At the HSE06 level, the CdZnO2(010) surface (Pna21, #33) (t_film = 13.7 Å) shows a computed bandgap of 1.95 eV. At the HISS level, the Cr2Ta2C3(001) surface (C2/m, #12) (t_film = 9.7 Å) shows a computed bandgap of 0.00 eV. At the HSE06 level, the Sr6Rh2Ag(10-11) surface (P-31m, #162) (t_film = 9.5 Å) shows a computed bandgap of 0.00 eV. At the HSE06 level, the Ga5PAs2Sb2(010) surface (Cm, #8) (t_film = 6.1 Å) shows a computed bandgap of 0.75 eV. According to HSE06, ZrNbNi2Ge4 (P4mm, #99) has a computed bandgap of 0.00 eV. At the DD-PBE0 level, Sr4Zn2N2AsP (Pm, #6) shows a computed bandgap of 1.39 eV. According to N12, the HfZrSn(100) surface (P4/nmm, #129) (t_film = 8.2 Å) has a computed bandgap of 0.00 eV. According to LDA, W3TaMo2Al2 (Pmm2, #25) has a computed bandgap of 0.00 eV.